Computed values

According to hybrid DFT (HSE06), cesium tantalate [Cmmm] has a computed smallest direct gap of 3.688 eV.